Simulation summary

HSE run on I4O12RbSc (C2, No. 5) finished: mean distance from the Sc site to its 4 nearest neighbours = 2.099 Å
r²SCAN run on Ga2O8Sc2Sn (C2/m, No. 12) finished: mean distance from the Sc site to its 4 nearest neighbours = 2.036 Å
HSE run on MgSc2Se2Te2 (C2, No. 5) finished: mean distance from the Sc site to its 4 nearest neighbours = 2.681 Å
HSE run on S4SbSc3Te2 (Cm, No. 8) finished: mean distance from the Sc site to its 4 nearest neighbours = 2.582 Å
r²SCAN run on CuHgScTe3 (Cm) finished: mean distance from the Sc site to its 4 nearest neighbours = 2.803 Å
GGA-PBEsol run on Au4Sc4Se7Te (Pm, No. 6) finished: mean distance from the Sc site to its 4 nearest neighbours = 2.634 Å
r²SCAN run on AlCdS2ScTe2 (C2, No. 5) finished: mean distance from the Sc site to its 4 nearest neighbours = 2.636 Å
rev-vdW-DF2 run on B3N4Sc (Cm, No. 8) finished: mean distance from the Sc site to its 4 nearest neighbours = 2.121 Å